Relaxed structures from a DFT study of Al(CH3CH(CH2)CH3)2 adsorbed on Al-terminated Ni2Al3(10-11)

They can include metastable forms and reference structures, such as a clean host or a free molecule. Learned potentials proposed many of the starting structures, and made any amorphous part.

A slab (Al61C8H18Ni30), relaxed in rev-vdW-DF2 with the first 50 atoms held:
117
Lattice="11.7163 0 0 -5.5533 10.3166 0 0 0 27.5" pbc="T T F"
Al 5.361 1.13 6
Al 1.908 3.193 6
Al -1.546 5.256 6
Al 6.716 7.32 6
Al 3.262 9.383 6
Al 2.685 0.572 6.108
Al 8.154 1.882 6.054
Al -0.769 2.635 6.108
Al 4.7 3.946 6.054
Al 7.493 4.698 6.108
Al 1.246 6.009 6.054
Al 4.039 6.762 6.108
Al -2.208 8.072 6.054
Al 0.585 8.825 6.108
Al 6.055 10.136 6.054
Ni 9.837 0.777 7.418
Ni 6.383 2.841 7.418
Ni 2.929 4.904 7.418
Ni -0.524 6.967 7.418
Ni -3.978 9.031 7.418
Ni 7.162 0.221 7.528
Ni 3.708 2.284 7.528
Ni 0.254 4.348 7.528
Ni -3.2 6.411 7.528
Ni 5.063 8.474 7.528
Al 2.598 0.427 8.839
Al -0.856 2.49 8.839
Al 7.407 4.553 8.839
Al 3.953 6.617 8.839
Al 0.499 8.68 8.839
Al 5.391 1.179 8.892
Al 8.184 1.932 8.946
Al 1.937 3.243 8.892
Al 4.73 3.995 8.946
Al -1.517 5.306 8.892
Al 1.276 6.059 8.946
Al 6.746 7.369 8.892
Al -2.178 8.122 8.946
Al 3.292 9.433 8.892
Al 6.085 10.185 8.946
Ni 7.074 0.074 10.257
Ni 3.62 2.138 10.257
Ni 0.166 4.201 10.257
Ni -3.287 6.264 10.257
Ni 4.975 8.328 10.257
Ni 0.945 1.582 10.366
Ni 9.207 3.645 10.366
Ni 5.753 5.708 10.366
Ni 2.299 7.771 10.366
Ni -1.155 9.835 10.366
Al 4.664 3.849 11.642
Al 1.192 5.919 11.634
Al -2.257 7.983 11.633
Al 5.986 10.058 11.641
Al 2.607 0.446 11.701
Al 8.092 1.78 11.682
Al -0.858 2.489 11.693
Al 7.414 4.565 11.706
Al 3.965 6.634 11.701
Al 0.512 8.701 11.701
Al 5.41 1.21 11.812
Al 1.965 3.281 11.768
Al -1.498 5.336 11.773
Al 6.768 7.414 11.764
Al 3.307 9.463 11.818
Ni 0.862 1.402 13.178
Ni 9.099 3.468 13.201
Ni 5.632 5.554 13.17
Ni 2.186 7.577 13.159
Ni -1.264 9.646 13.162
Ni 9.86 0.879 13.281
Ni 6.464 2.916 13.272
Ni 2.994 4.974 13.264
Ni -0.487 7.032 13.255
Ni -3.941 9.124 13.26
Al -0.689 2.726 14.413
Al 4.586 3.685 14.419
Al 7.513 4.802 14.447
Al 1.084 5.713 14.402
Al -2.388 7.801 14.4
Al 0.596 8.829 14.433
Al 5.885 9.905 14.412
Al 2.749 0.62 14.463
Al 1.944 3.153 14.471
Al -1.571 5.244 14.484
Al 4.049 6.824 14.466
Al 6.667 7.332 14.463
Al 5.38 1.095 14.559
Al 8.087 1.768 14.642
Al 3.241 9.357 14.575
Al 7.109 0.063 16.439
H 10.3 2.141 16.548
H 7.867 3.018 16.521
H -1.144 8.819 16.799
C 8.164 1.996 16.855
H 1.042 7.353 16.907
C 9.598 2.057 17.414
H 4.318 10.208 17.561
H 7.461 1.873 17.705
H -2.15 4.225 17.688
C -1.217 8.692 17.896
C 0.883 7.292 18.001
H -1.838 7.804 18.094
C 10.013 0.798 18.172
H 0.289 6.386 18.201
C 9.801 3.315 18.264
H -1.743 9.578 18.286
C 1.032 9.811 18.299
H 11.075 0.852 18.458
H 1.873 7.168 18.466
C 0.177 8.551 18.511
H -0.873 3.393 18.613
H 6.064 0.366 18.743
H 1.977 9.706 18.863
H 9.422 0.686 19.095
H 9.143 3.292 19.148
H 0.034 8.42 19.602

A slab (Al61C8H18Ni30), relaxed in rev-vdW-DF2 with the first 50 atoms held:
117
Lattice="11.7163 0 0 -5.5533 10.3166 0 0 0 27.5" pbc="T T F"
Al 5.361 1.13 6
Al 1.908 3.193 6
Al -1.546 5.256 6
Al 6.716 7.32 6
Al 3.262 9.383 6
Al 2.685 0.572 6.107
Al 8.154 1.882 6.054
Al -0.769 2.635 6.107
Al 4.7 3.946 6.054
Al 7.493 4.698 6.107
Al 1.246 6.009 6.054
Al 4.039 6.762 6.107
Al -2.208 8.072 6.054
Al 0.585 8.825 6.107
Al 6.055 10.136 6.054
Ni 9.837 0.777 7.418
Ni 6.383 2.841 7.418
Ni 2.929 4.904 7.418
Ni -0.524 6.967 7.418
Ni -3.978 9.031 7.418
Ni 7.162 0.221 7.528
Ni 3.708 2.284 7.528
Ni 0.254 4.348 7.528
Ni -3.2 6.411 7.528
Ni 5.063 8.474 7.528
Al 2.598 0.427 8.839
Al -0.856 2.49 8.839
Al 7.407 4.553 8.839
Al 3.953 6.617 8.839
Al 0.499 8.68 8.839
Al 5.391 1.179 8.892
Al 8.184 1.932 8.946
Al 1.937 3.243 8.892
Al 4.73 3.995 8.946
Al -1.517 5.306 8.892
Al 1.276 6.059 8.946
Al 6.746 7.369 8.892
Al -2.178 8.122 8.946
Al 3.292 9.433 8.892
Al 6.085 10.185 8.946
Ni 7.074 0.074 10.257
Ni 3.62 2.138 10.257
Ni 0.166 4.201 10.257
Ni -3.287 6.264 10.257
Ni 4.975 8.328 10.257
Ni 0.945 1.582 10.366
Ni 9.207 3.645 10.366
Ni 5.753 5.708 10.366
Ni 2.299 7.771 10.366
Ni -1.155 9.835 10.366
Al 8.099 1.792 11.633
Al 4.634 3.867 11.64
Al -2.241 7.974 11.642
Al 5.999 10.047 11.636
Al 2.611 0.443 11.701
Al -0.845 2.509 11.699
Al 7.414 4.571 11.699
Al 1.187 5.909 11.677
Al 3.962 6.633 11.707
Al 0.501 8.683 11.701
Al 5.411 1.221 11.768
Al 1.956 3.275 11.805
Al -1.497 5.331 11.821
Al 6.776 7.411 11.762
Al 3.309 9.465 11.774
Ni 0.831 1.397 13.159
Ni 9.088 3.453 13.159
Ni 5.67 5.529 13.168
Ni 2.196 7.596 13.197
Ni -1.275 9.674 13.185
Ni 9.875 0.842 13.257
Ni 6.414 2.929 13.264
Ni 2.963 5.01 13.267
Ni -0.448 7.031 13.288
Ni -3.915 9.11 13.26
Al 7.972 1.6 14.403
Al -0.766 2.653 14.425
Al 4.523 3.714 14.417
Al -2.338 7.812 14.415
Al 0.626 8.929 14.43
Al 5.905 9.861 14.412
Al 2.696 0.655 14.466
Al 5.315 1.137 14.472
Al 1.863 3.197 14.541
Al 7.537 4.742 14.459
Al 4.115 6.823 14.453
Al 6.739 7.289 14.46
Al 3.264 9.354 14.488
Al -1.572 5.226 14.584
Al 1.182 5.889 14.619
Al 0.129 4.262 16.432
H 2.271 6.366 16.48
H 0.175 7.863 16.667
H -0.639 1.44 16.937
C 1.289 6.031 16.894
H 9.089 2.984 17.089
C 0.578 7.251 17.506
H 2.405 8.444 17.637
H 8.708 1.333 17.665
H 1.659 5.37 17.709
H -1.357 6.273 17.814
C -0.909 1.903 17.915
C 9.313 2.232 17.867
C -0.063 3.175 18.101
C 1.566 8.13 18.279
H 0.966 2.9 18.401
C -0.618 6.866 18.378
H 1.074 9.039 18.661
H 8.98 2.653 18.831
H -1.129 7.765 18.756
H 4.944 10.253 18.823
H -0.478 3.78 18.927
H 0.441 0.566 18.991
C 11.094 0.849 18.989
H 1.983 7.579 19.138
H -0.292 6.272 19.247
H 10.846 1.24 19.989

A slab (Al61C8H18Ni30), relaxed in rev-vdW-DF2 with the first 50 atoms held:
117
Lattice="11.7163 0 0 -5.5533 10.3166 0 0 0 27.5" pbc="T T F"
Al 5.361 1.13 6
Al 1.908 3.193 6
Al -1.546 5.256 6
Al 6.716 7.32 6
Al 3.262 9.383 6
Al 2.685 0.572 6.107
Al 8.154 1.882 6.054
Al -0.769 2.635 6.107
Al 4.7 3.946 6.054
Al 7.493 4.698 6.107
Al 1.246 6.009 6.054
Al 4.039 6.762 6.107
Al -2.208 8.072 6.054
Al 0.585 8.825 6.107
Al 6.055 10.136 6.054
Ni 9.837 0.777 7.418
Ni 6.383 2.841 7.418
Ni 2.929 4.904 7.418
Ni -0.524 6.967 7.418
Ni -3.978 9.031 7.418
Ni 7.162 0.221 7.528
Ni 3.708 2.284 7.528
Ni 0.254 4.348 7.528
Ni -3.2 6.411 7.528
Ni 5.063 8.474 7.528
Al 2.598 0.427 8.839
Al -0.856 2.49 8.839
Al 7.407 4.553 8.839
Al 3.953 6.617 8.839
Al 0.499 8.68 8.839
Al 5.391 1.179 8.892
Al 8.184 1.932 8.946
Al 1.937 3.243 8.892
Al 4.73 3.995 8.946
Al -1.517 5.306 8.892
Al 1.276 6.059 8.946
Al 6.746 7.369 8.892
Al -2.178 8.122 8.946
Al 3.292 9.433 8.892
Al 6.085 10.185 8.946
Ni 7.074 0.074 10.257
Ni 3.62 2.138 10.257
Ni 0.166 4.201 10.257
Ni -3.287 6.264 10.257
Ni 4.975 8.328 10.257
Ni 0.945 1.582 10.366
Ni 9.207 3.645 10.366
Ni 5.753 5.708 10.366
Ni 2.299 7.771 10.366
Ni -1.155 9.835 10.366
Al 8.117 1.786 11.64
Al 4.646 3.854 11.633
Al 1.196 5.918 11.636
Al -2.277 7.996 11.642
Al 2.6 0.431 11.701
Al -0.846 2.505 11.707
Al 7.418 4.567 11.698
Al 3.965 6.635 11.699
Al 0.507 8.698 11.701
Al 5.995 10.036 11.678
Al 5.419 1.217 11.768
Al 1.957 3.272 11.775
Al -1.495 5.352 11.762
Al 6.759 7.399 11.82
Al 3.311 9.464 11.807
Ni 0.839 1.407 13.199
Ni 9.09 3.485 13.168
Ni 5.641 5.512 13.159
Ni 2.191 7.582 13.16
Ni -1.239 9.653 13.184
Ni 9.916 0.855 13.269
Ni 6.447 2.909 13.265
Ni 2.969 4.967 13.256
Ni -0.485 7.06 13.26
Ni -3.957 9.129 13.287
Al 2.757 0.654 14.432
Al 8.034 1.615 14.417
Al 4.539 3.652 14.403
Al 1.074 5.745 14.41
Al 4.053 6.77 14.428
Al -2.375 7.834 14.415
Al 5.389 1.093 14.472
Al -0.751 2.73 14.454
Al 1.882 3.18 14.489
Al 7.513 4.758 14.456
Al -1.584 5.262 14.46
Al 0.654 8.875 14.465
Al 3.287 9.343 14.546
Al 6.701 7.284 14.579
Al 5.98 10.02 14.62
Al 5.05 8.317 16.433
H -0.296 0.885 16.487
H -3.529 10.086 16.675
H 3.105 6.137 16.929
C 6.044 10.18 16.901
H 5.487 5.328 17.103
C -4.261 10.14 17.515
H 1.459 1.999 17.654
H 4.313 4.102 17.67
H 5.286 10.186 17.715
H -4.188 7.972 17.815
C 4.73 5.103 17.874
C 3.633 6.169 17.912
C 4.226 7.575 18.1
C 1.586 1.11 18.293
H 3.427 8.284 18.389
C -4.022 8.904 18.381
H 2.619 1.115 18.677
H 2.155 4.826 18.808
H 5.255 5.056 18.843
H -2.987 8.887 18.757
H 4.951 7.565 18.935
C 2.585 5.827 18.977
H 1.762 6.558 18.972
H 0.901 1.207 19.151
H -4.697 8.902 19.253
H 3.04 5.837 19.981

A slab (Al61C8H18Ni30), relaxed in rev-vdW-DF2 with the first 50 atoms held:
117
Lattice="11.7163 0 0 -5.5533 10.3166 0 0 0 27.5" pbc="T T F"
Al 5.361 1.13 6
Al 1.908 3.193 6
Al -1.546 5.256 6
Al 6.716 7.32 6
Al 3.262 9.383 6
Al 2.685 0.572 6.107
Al 8.154 1.882 6.054
Al -0.769 2.635 6.107
Al 4.7 3.946 6.054
Al 7.493 4.698 6.107
Al 1.246 6.009 6.054
Al 4.039 6.762 6.107
Al -2.208 8.072 6.054
Al 0.585 8.825 6.107
Al 6.055 10.136 6.054
Ni 9.837 0.777 7.418
Ni 6.383 2.841 7.418
Ni 2.929 4.904 7.418
Ni -0.524 6.967 7.418
Ni -3.978 9.031 7.418
Ni 7.162 0.221 7.528
Ni 3.708 2.284 7.528
Ni 0.254 4.348 7.528
Ni -3.2 6.411 7.528
Ni 5.063 8.474 7.528
Al 2.598 0.427 8.839
Al -0.856 2.49 8.839
Al 7.407 4.553 8.839
Al 3.953 6.617 8.839
Al 0.499 8.68 8.839
Al 5.391 1.179 8.892
Al 8.184 1.932 8.946
Al 1.937 3.243 8.892
Al 4.73 3.995 8.946
Al -1.517 5.306 8.892
Al 1.276 6.059 8.946
Al 6.746 7.369 8.892
Al -2.178 8.122 8.946
Al 3.292 9.433 8.892
Al 6.085 10.185 8.946
Ni 7.074 0.074 10.257
Ni 3.62 2.138 10.257
Ni 0.166 4.201 10.257
Ni -3.287 6.264 10.257
Ni 4.975 8.328 10.257
Ni 0.945 1.582 10.366
Ni 9.207 3.645 10.366
Ni 5.753 5.708 10.366
Ni 2.299 7.771 10.366
Ni -1.155 9.835 10.366
Al 8.087 1.805 11.64
Al 1.212 5.911 11.642
Al -2.263 7.981 11.636
Al 6.004 10.046 11.633
Al 2.612 0.448 11.702
Al -0.848 2.507 11.698
Al 4.638 3.846 11.68
Al 7.407 4.557 11.695
Al 3.96 6.628 11.707
Al 0.51 8.695 11.699
Al 5.408 1.211 11.81
Al 1.956 3.272 11.816
Al -1.488 5.345 11.767
Al 6.764 7.399 11.774
Al 3.314 9.477 11.765
Ni 0.836 1.391 13.165
Ni 9.122 3.466 13.178
Ni 5.647 5.534 13.201
Ni 2.178 7.615 13.173
Ni -1.266 9.641 13.153
Ni 9.875 0.871 13.262
Ni 6.409 2.944 13.278
Ni 3.009 4.977 13.276
Ni -0.461 7.038 13.264
Ni -3.942 9.093 13.255
Al 2.696 0.57 14.435
Al 7.982 1.647 14.412
Al 7.568 4.782 14.422
Al 1.126 5.743 14.418
Al 4.062 6.864 14.449
Al -2.364 7.789 14.412
Al 5.875 9.863 14.402
Al -0.706 2.691 14.455
Al -1.52 5.224 14.469
Al 6.698 7.304 14.488
Al 0.596 8.893 14.464
Al 3.216 9.393 14.464
Al 5.334 1.11 14.554
Al 1.924 3.154 14.57
Al 4.636 3.834 14.632
Al 3.663 2.146 16.427
H 4.404 5.055 16.526
H 6.821 4.136 16.607
C 4.681 4.035 16.881
H 0.702 1.18 17.034
H -2.98 9.802 17.018
C 6.105 4.078 17.462
H 6.371 1.913 17.623
H 6.341 9.89 17.628
H 3.958 3.936 17.722
H 6.104 6.248 17.713
C 0.835 0.435 17.837
C 2.297 0.005 17.965
C 3.227 1.219 18.146
C 6.474 2.818 18.243
C 6.316 5.341 18.301
H 4.193 0.886 18.567
H 7.516 2.871 18.594
H 7.354 5.407 18.665
H 0.487 0.9 18.775
H 2.793 1.919 18.885
H -3.748 8.42 18.931
H 5.824 2.703 19.127
H -2.054 8.935 19.149
C -3.093 9.293 19.089
H 5.646 5.339 19.176
H -3.352 9.742 20.062

A slab (Al61C8H18Ni30), relaxed in rev-vdW-DF2 with the first 50 atoms held:
117
Lattice="11.7163 0 0 -5.5533 10.3166 0 0 0 27.5" pbc="T T F"
Al 5.361 1.13 6
Al 1.908 3.193 6
Al -1.546 5.256 6
Al 6.716 7.32 6
Al 3.262 9.383 6
Al 2.685 0.572 6.108
Al 8.154 1.882 6.054
Al -0.769 2.635 6.108
Al 4.7 3.946 6.054
Al 7.493 4.698 6.108
Al 1.246 6.009 6.054
Al 4.039 6.762 6.108
Al -2.208 8.072 6.054
Al 0.585 8.825 6.108
Al 6.055 10.136 6.054
Ni 9.837 0.777 7.418
Ni 6.383 2.841 7.418
Ni 2.929 4.904 7.418
Ni -0.524 6.967 7.418
Ni -3.978 9.031 7.418
Ni 7.162 0.221 7.528
Ni 3.708 2.284 7.528
Ni 0.254 4.348 7.528
Ni -3.2 6.411 7.528
Ni 5.063 8.474 7.528
Al 2.598 0.427 8.839
Al -0.856 2.49 8.839
Al 7.407 4.553 8.839
Al 3.953 6.617 8.839
Al 0.499 8.68 8.839
Al 5.391 1.179 8.892
Al 8.184 1.932 8.946
Al 1.937 3.243 8.892
Al 4.73 3.995 8.946
Al -1.517 5.306 8.892
Al 1.276 6.059 8.946
Al 6.746 7.369 8.892
Al -2.178 8.122 8.946
Al 3.292 9.433 8.892
Al 6.085 10.185 8.946
Ni 7.074 0.074 10.257
Ni 3.62 2.138 10.257
Ni 0.166 4.201 10.257
Ni -3.287 6.264 10.257
Ni 4.975 8.328 10.257
Ni 0.945 1.582 10.366
Ni 9.207 3.645 10.366
Ni 5.753 5.708 10.366
Ni 2.299 7.771 10.366
Ni -1.155 9.835 10.366
Al 8.108 1.796 11.626
Al 4.641 3.863 11.632
Al 1.192 5.915 11.64
Al -2.252 7.983 11.633
Al 6.002 10.055 11.627
Al 2.603 0.445 11.71
Al -0.833 2.526 11.741
Al 7.417 4.564 11.706
Al 3.966 6.63 11.702
Al 0.508 8.707 11.71
Al 5.411 1.219 11.764
Al 1.957 3.268 11.818
Al -1.503 5.34 11.804
Al 6.769 7.405 11.766
Al 3.315 9.468 11.763
Ni 9.87 0.831 13.243
Ni 0.805 1.393 13.209
Ni 9.106 3.433 13.202
Ni 2.978 4.989 13.243
Ni 5.652 5.512 13.192
Ni -0.472 7.054 13.233
Ni 2.199 7.605 13.165
Ni -1.279 9.657 13.195
Ni 6.408 2.92 13.251
Ni -3.916 9.088 13.252
Al 7.951 1.574 14.371
Al 4.512 3.671 14.41
Al 1.135 5.828 14.424
Al -2.349 7.785 14.42
Al 5.877 9.795 14.368
Al 2.687 0.633 14.467
Al 5.318 1.115 14.468
Al 7.543 4.729 14.457
Al -1.534 5.214 14.542
Al 4.088 6.822 14.452
Al 6.737 7.266 14.469
Al 0.607 8.882 14.474
Al 3.234 9.35 14.481
Al -0.849 2.509 14.621
Al 1.86 3.184 14.577
Al 0.11 4.136 16.389
H -0.619 1.205 16.548
H 8.635 2.16 16.532
C -0.935 2.228 16.842
H 1.559 6.612 16.873
H 3.108 4.66 17.27
C 9.346 2.192 17.396
H 9.304 0.019 17.618
H 9.116 4.36 17.581
H -0.243 2.405 17.697
H 3.828 6.218 17.766
C 1.644 6.16 17.893
C 3.02 5.499 17.981
C 0.514 5.13 18.073
C 9.102 0.923 18.216
C 8.991 3.449 18.189
H -0.422 5.643 18.359
H 7.945 3.413 18.529
H 8.059 0.87 18.567
H 2.336 8.064 18.72
H 0.568 7.846 18.771
H 0.76 4.446 18.907
C 1.533 7.327 18.879
H 3.185 5.097 18.994
H 9.763 0.902 19.098
H 9.636 3.54 19.079
H 1.605 6.96 19.916
